ordered BeBr0.5Cl1.5 [P2_1]
functional: hybrid DFT (HSE06)
net magnetic moment μ: 0.0 μ_B/atom

RbInSe2 [I4/mcm]
functional: DFT-PBE
net magnetic moment μ: 0.0 μ_B/atom

vanadium tetrafluoride [P2_1/c]
functional: DFT (r2SCAN)
net magnetic moment μ: 0.0 μ_B/atom

ZrTaNbB4 [Imm2]
functional: DFT-PBE
net magnetic moment μ: 0.0 μ_B/atom

HfMnH3 [Cmcm]
functional: DFT (r2SCAN)
net magnetic moment μ: 0.0 μ_B/atom

Eu2O(OH)Cl [C2/m]
functional: DFT-PBE
net magnetic moment μ: 2.3 μ_B/atom

CsAgCl2 [Cmcm]
functional: r²SCAN+rVV10
net magnetic moment μ: 0.0 μ_B/atom

Ag3VS4 [P-43m]
functional: DFT-PBEsol
net magnetic moment μ: 0.0 μ_B/atom

Ce2Co3Al [R-3m]
functional: DFT-PBE
net magnetic moment μ: 0.0 μ_B/atom

RaMn2Bi2 [Pnma]
functional: DFT (r2SCAN)
net magnetic moment μ: 0.0 μ_B/atom

Y2MgSi2 [P4/mbm]
functional: DFT-PBE
net magnetic moment μ: 0.0 μ_B/atom

KYPb [Pnma]
functional: DFT (r2SCAN)
net magnetic moment μ: 0.0 μ_B/atom

Mn2NbN2H [P6_3/mmc]
functional: DFT-PBE
net magnetic moment μ: 0.0 μ_B/atom

Na2AgPb [Cmcm]
functional: DFT (r2SCAN)
net magnetic moment μ: 0.0 μ_B/atom

VMoRe2 [Fm-3m]
functional: DFT (r2SCAN)
net magnetic moment μ: 0.1 μ_B/atom

Li2SnSe3 [Imm2]
functional: r²SCAN+rVV10
net magnetic moment μ: 0.0 μ_B/atom

NaFeGe2O6 [C2/c]
functional: r²SCAN+U
net magnetic moment μ: 0.0 μ_B/atom

Fe2NiBe3 [P6_3/mmc]
functional: DFT-PBE
net magnetic moment μ: 0.7 μ_B/atom

ThMn2B2 [I4/mmm]
functional: DFT (r2SCAN)
remark: the magnetic order is undecided
net magnetic moment μ: 0.8 μ_B/atom

GdFe(NH2)6 [R-3]
functional: r²SCAN+rVV10
net magnetic moment μ: 0.6 μ_B/atom

HfSeS [P3m1]
functional: r²SCAN+D4
net magnetic moment μ: 0.0 μ_B/atom

K2LiBO3 [C2]
functional: hybrid DFT (HSE06)
net magnetic moment μ: 0.0 μ_B/atom

LiHfRhSn [F-43m]
functional: DFT (r2SCAN)
net magnetic moment μ: 0.0 μ_B/atom

Na2PbSiO5 [P4/nmm]
functional: DFT (r2SCAN)
net magnetic moment μ: 0.0 μ_B/atom